Computed values

At the GGA-PBE level, hexagonal Mn<sub>3</sub>Ga [P6<sub>3</sub>/mmc] (remark: not the ground state) shows an energy of formation of 0.01 eV per atom.

According to GGA-PBEsol, TiWGe<sub>2</sub>Si<sub>2</sub> [C2] has an energy of formation of -0.35 eV per atom.

According to GGA-PBE, RhNiAl<sub>2</sub> [P4/mmm] has an energy of formation of -0.85 eV per atom.

At the GGA-PBE level, CoCu [Pmm2] (remark: doubtful: it includes the strain energy of another functional's geometry) shows an energy of formation of 0.16 eV per atom.

At the GGA-PBEsol level, WMoN2 [P-3m1] shows an energy of formation of -0.50 eV per atom.

At the DFT-LDA level, Ta<sub>3</sub>VO<sub>10</sub> [Pm] shows an energy of formation of -2.99 eV per atom.

At the GGA-PBEsol level, Pt<sub>3</sub>NiGeSi<sub>3</sub> [Pm] shows an energy of formation of -0.65 eV per atom.

According to PET-MAD-S 1.6 (machine-learned potential), TaNbVN3 [P-6m2] (P-6m2 order with 14% unlike pairs) has an energy of formation of -1.33 eV per atom.

At the GGA-PBEsol level, Ga<sub>2</sub>InBN<sub>4</sub> [Pm] shows an energy of formation of -0.36 eV per atom.

At the DFT-LDA level, GaY<sub>2</sub>BN<sub>4</sub> [Pmm2] (remark: doubtful: it includes the strain energy of another functional's geometry) shows an energy of formation of -0.92 eV per atom.

At the r2SCAN meta-GGA level, MoReS2Se2 [P3m1] (remark: doubtful: it includes the strain energy of another functional's geometry) shows an energy of formation of -0.52 eV per atom.

According to DFT-LDA, Ge<sub>11</sub>Sn [P3m1] has an energy of formation of 0.02 eV per atom.